We ran r2SCAN on zinc-blende SiGe ((110) plane strained biaxially by +1%) and found that its density is 3.865 g/cm³, its mean distance to the nearest neighbour is 2.407 Å, its shortest distance from Ge to its first shell of neighbours is 2.407 Å, its longest distance from Ge to its first shell of neighbours is 2.419 Å and its strain normal to the (110) plane is -0.403 %. We ran r2SCAN on RhSc3S6 (R-3) and found that its density is 3.609 g/cm³, its mean distance to the nearest neighbour is 2.456 Å, its lattice constant a is 6.383 Å, its lattice constant c is 16.83 Å and its mean distance from Sc to its 6 nearest neighbours is 2.575 Å. We ran HSE06 on cesium hexafluorohafnate (Cs2HfF6) (Fm-3m) and found that its density is 4.523 g/cm³, its mean distance to the nearest neighbour is 2.287 Å and its lattice constant a is 9.359 Å. We ran r2SCAN on Ti3MoSi2 (Fmm2) and found that its density is 5.441 g/cm³, its mean distance to the nearest neighbour is 2.552 Å, its lattice constant a is 4.953 Å, its lattice constant b is 8.433 Å, its lattice constant c is 8.643 Å and its mean distance from the Ti site to its 15 nearest neighbours is 2.953 Å. When SrMgAsBr (P4/nmm) is calculated with r2SCAN, the density is 4.081 g/cm³, the mean distance to the nearest neighbour is 2.885 Å, the lattice constant a is 4.683 Å, the lattice constant c is 9.896 Å and the mean distance from the Sr site to its 4 nearest neighbours is 3.047 Å. We ran r2SCAN on Cd2Hg3Zn3Te8 (P3m1) and found that its density is 6.468 g/cm³, its mean distance to the nearest neighbour is 2.737 Å, its lattice constant a is 4.507 Å, its lattice constant c is 29.82 Å and its mean distance from the Te site to its 4 nearest neighbours is 2.774 Å. When TaNb3Ru4 (Imm2) is calculated with r2SCAN, the density is 11.38 g/cm³, the mean distance to the nearest neighbour is 2.703 Å, the lattice constant a is 6.068 Å, the lattice constant b is 6.775 Å, the lattice constant c is 6.135 Å and the mean distance from Ta to its 14 nearest neighbours is 2.926 Å. When Hf3TiMo2Pt2 (I4mm) is calculated with r2SCAN, the density is 13.86 g/cm³, the mean distance to the nearest neighbour is 2.799 Å, the lattice constant a is 4.665 Å, the lattice constant c is 12.84 Å, the mean distance from Hf to its 14 nearest neighbours is 3.023 Å and the mean distance from Ti to its 14 nearest neighbours is 3.008 Å. We ran r2SCAN on LuAlWO6 (P312) and found that its density is 7.790 g/cm³, its mean distance to the nearest neighbour is 1.942 Å, its lattice constant a is 4.990 Å, its lattice constant c is 4.763 Å and its mean distance from the Lu site to its 6 nearest neighbours is 2.246 Å. We ran PBEsol on Pd2NiSn (P4/mmm) and found that its density is 11.03 g/cm³, its mean distance to the nearest neighbour is 2.747 Å, its lattice constant a is 3.891 Å, its lattice constant c is 3.879 Å and its mean distance from the Pd site to its 12 nearest neighbours is 2.749 Å. We ran r2SCAN on NiCu2Pt (P4/mmm) and found that its density is 12.92 g/cm³, its mean distance to the nearest neighbour is 2.574 Å, its lattice constant a is 3.640 Å, its lattice constant c is 3.693 Å and its mean distance from the Pt site to its 12 nearest neighbours is 2.587 Å. When ZnZr2Ti (P4/mmm) is calculated with r2SCAN, the density is 6.286 g/cm³, the mean distance to the nearest neighbour is 2.942 Å, the lattice constant a is 3.171 Å, the lattice constant c is 7.770 Å and the mean distance from the Zn site to its 12 nearest neighbours is 3.001 Å. We ran HSE06 on Ba5SrO2S4 (C2/m) and found that its density is 4.674 g/cm³, its mean distance to the nearest neighbour is 2.939 Å, its lattice constant a is 22.33 Å, its lattice constant b is 4.254 Å, its lattice constant c is 7.408 Å and its β of the conventional cell is 109.3 °. When Cd3SnS2Se2 (Cmmm) is calculated with r2SCAN, the density is 6.210 g/cm³, the mean distance to the nearest neighbour is 2.791 Å, the lattice constant a is 8.018 Å, the lattice constant b is 11.24 Å, the lattice constant c is 4.025 Å and the mean distance from the Cd site to its 6 nearest neighbours is 2.812 Å. We ran r2SCAN on RbNaGe2H6 (Pm) and found that its density is 2.479 g/cm³, its mean distance to the nearest neighbour is 1.804 Å, its lattice constant a is 5.015 Å, its lattice constant b is 5.470 Å, its lattice constant c is 6.628 Å and its β of the conventional cell is 106.9 °. When Mg3CuAl3Ge2 (P-62m) is calculated with r2SCAN, the density is 3.880 g/cm³, the mean distance to the nearest neighbour is 2.610 Å, the lattice constant a is 6.677 Å, the lattice constant c is 4.020 Å and the mean distance from the Cu site to its 9 nearest neighbours is 2.601 Å.